Computed values

Q: What does rev-vdW-DF2 give for Hf4O4TeS3 in Pmm2 (remark: doubtful: the cells may differ in a second way, such as a distortion that only some of them made, so their differences needn't come from the stated change)?
A: The ΔE relative to the I4mm ordered structure (57% unlike pairs) is 10.37 meV per atom.